Simulation summary

Q: What does r²SCAN give for SnSi2O6 (C2/c) (remark: doubtful)?
A: The hole effective mass mh* harmonically averaged over directions is 3.643 m_0.